Dy2O2Te (dysprosium oxide telluride) (space group I4/mmm, #139); HSE06 (remark: 4f levels left out); computed VBM–CBM gap: 1.73 eV
ScTaO3F2 (space group Pc, #7); HSE06; computed VBM–CBM gap: 4.44 eV